We ran r2SCAN+rVV10 on chalcopyrite BeSiAs2 [I-42d] and found that its cell volume per atom is 18.8 Å3/atom.
When tetragonal SnO2(100) covered by trigonal Sm2O2S(01-11) is calculated with r2SCAN+rVV10, the ideal work of separation (W_sep) is 0.992 J m-2, the shortest interfacial contact distance is 2.04 angstrom and the interface dipole potential step ΔV is -1.49 eV.
When hexagonal Co(0001)/orthorhombic ScAlO3(110), fit 2 is calculated with r2SCAN+rVV10 with HSE06 band edges (remark: this method failed a lab check: a barrier's change between two metals on one substrate), the barrier height ΦBn is 2.24 eV and the barrier height ΦBp is 4.29 eV.
We ran r2SCAN+rVV10 on monoclinic SrNb2O6(010) covered by cubic Ir(110) and found that its shortest interfacial contact distance is 1.95 angstrom and its interface dipole potential step ΔV is 0.922 eV.
When C49 ZrSi2(001)/cubic GeTe(100), fit 4 is calculated with r2SCAN+rVV10 with HSE06 band edges (remark: this method failed a lab check: a barrier's change between two metals on one substrate), the barrier height ΦBn is 0.433 eV and the barrier height ΦBp is -0.151 eV.
When Fm-3m Xe(111) on R-3m Sb2Te3(0001) is calculated with r2SCAN+rVV10, the ideal work of separation (W_sep) is 0.174 J m-2, the shortest interfacial contact distance is 4.36 angstrom and the interface dipole potential step ΔV is -0.138 eV.
We ran r2SCAN+rVV10 with HSE06 band edges on rhombohedral Ba3As2O8(01-12)/cubic Ge(110) and found that its valence band offset (Ba3As2O8 relative to Ge) is -4.25 eV and its conduction band offset (Ba3As2O8 relative to Ge) is 1.35 eV.
When Fm-3m RbI(110) on R-3c Al2O3(01-12), fit 2 is calculated with r2SCAN+rVV10, the ideal work of separation (W_sep) is 0.321 J m-2, the shortest interfacial contact distance is 2.91 angstrom and the interface dipole potential step ΔV is -0.805 eV.
We ran r2SCAN+rVV10 on tetragonal WSi2(110) covered by cubic MgAu(111) and found that its ideal work of separation (W_sep) is 2.54 J m-2, its shortest interfacial contact distance is 2.48 angstrom and its work function difference (MgAu minus WSi2) is 0.0767 eV.
We ran r2SCAN+rVV10 with HSE06 band edges on body-centered tetragonal In(101)/cubic ZnAl2O4(100), fit 4 (remark: this method failed a lab check: a barrier's change between two metals on one substrate) and found that its barrier height ΦBn is 2.22 eV and its barrier height ΦBp is 3.82 eV.
We ran r2SCAN+rVV10 with HSE06 band edges on cubic LaP(100)/orthorhombic SiS2(010) and found that its valence band offset (LaP relative to SiS2) is 2.77 eV and its conduction band offset (LaP relative to SiS2) is -1.03 eV.
We ran HSE06 with r2SCAN's spin-orbit shift on Bi2Te3 on MoSi2N4 and found that its theoretical bandgap of MoSi2N4 is 2.40 eV.
We ran r2SCAN+rVV10 on P-31m Ta2N(10-10) on I-43d Bi4Si3O12(100) (remark: this method failed a lab check: work of separation) and found that its ideal work of separation (W_sep) is 2.97 J m-2.
We ran r2SCAN+rVV10 on hexagonal InN(0001)A covered by hexagonal Ti5Si3(0001) and found that its shortest interfacial contact distance is 1.92 angstrom and its interface dipole potential step ΔV is -0.165 eV.
When ZrSSe on MoSe2 is calculated with HSE06 with r2SCAN's spin-orbit shift, the theoretical bandgap of MoSe2 is 1.79 eV and the theoretical bandgap of ZrSSe is 1.38 eV.
When hexagonal Cd(0001)/monoclinic HfSe3(001) is calculated with r2SCAN+rVV10 with HSE06 band edges (remark: this method failed a lab check: a barrier's change between two metals on one substrate), the barrier height ΦBn is 0.613 eV and the barrier height ΦBp is 0.214 eV.
When tetragonal TaAs(101) covered by tetragonal Sn(101) is calculated with r2SCAN+rVV10, the ideal work of separation (W_sep) is 1.87 J m-2, the shortest interfacial contact distance is 2.69 angstrom and the work function difference (Sn minus TaAs) is -0.509 eV.
When X1-La2SiO5(100) covered by bcc Ta(100) is calculated with r2SCAN+rVV10, the shortest interfacial contact distance is 2.08 angstrom and the interface dipole potential step ΔV is 2.86 eV.
When BN/ZnPS3 bilayer is calculated with r2SCAN+rVV10 with HSE06 band edges (remark: this method failed a lab check: barrier for holes), the valence band offset (ZnPS3 relative to BN) is -0.0564 eV.
When the LaInO3/PbZrO3 heterojunction on NdScO3(001) is calculated with a dielectric-dependent hybrid + spin-orbit coupling, the valence band offset (LaInO3 relative to PbZrO3) is -0.575 eV, the theoretical bandgap of LaInO3 is 4.91 eV and the theoretical bandgap of PbZrO3 is 3.32 eV.
We ran r2SCAN+rVV10 on tetragonal XeF2(101) covered by hexagonal NbN(10-10) (remark: this method failed a lab check: work of separation) and found that its ideal work of separation (W_sep) is 0.409 J m-2.
When monoclinic HfSe3(001)/orthorhombic CaSc2O4(001) is calculated with r2SCAN+rVV10 with HSE06 band edges, the valence band offset (HfSe3 relative to CaSc2O4) is 0.922 eV and the conduction band offset (HfSe3 relative to CaSc2O4) is -3.45 eV.
We ran r2SCAN+rVV10 on P42/mnm V8N(100) on P63/m Nb3Se4(10-10) and found that its ideal work of separation (W_sep) is 2.73 J m-2, its shortest interfacial contact distance is 2.41 angstrom and its work function difference (V8N minus Nb3Se4) is -0.201 eV.
We ran r2SCAN+rVV10 with HSE06 band edges on rutile IrO2(101)/tetragonal MgF2(101), fit 2 (remark: this method failed a lab check: a barrier's change between two metals on one substrate) and found that its barrier height ΦBn is 4.15 eV and its barrier height ΦBp is 5.48 eV.